Computed values

Crystal, System, Theory, Remark, "C 1s BE (vs. E_vac of the adsorbate-free surface, one-point calibration to experiment) [eV]"
clean m-HfO2(001), "C atom (in CH3; bonded to 3 H, and to 2 Hf of the surface) of reacted AlMe2(OiPr) (split into C4H10AlO (on Hf and O) and CH3 (on Hf)), coverage 0.95 per nm²", HSE06 ΔSCF on r2SCAN+rVV10 geometries, "its lab check passed, but had no case like this; the surface is metastable, as it has a lower form; other products may be lower", 288.78
silanol-terminated α-quartz SiO2(0001) slab (geminal SiOH: 9.7 nm⁻²), "C atom (in C6H20AlN3; bonded to 3 H and N; C-N 1.48 Å; one of 5 alike) of reacted Al(NMe2)3 (turned into C6H20AlN3 (with H2 from the slab, on O)), coverage 0.70 per nm²", PBEsol ΔSCF on r2SCAN+rVV10 geometries, "its lab check passed, but had no case like this; other products may be lower", 292.14
"hydroxylated α-Al2O3(0001), with 15.3 bridging OH per nm²", "C atom (bonded to 3 H and C; one of 6 alike) of intact adsorbed In(acac)3, coverage 0.73 per nm²", r2SCAN ΔSCF on r2SCAN+rVV10 geometries, "its lab check passed, but had no case like this", 289.58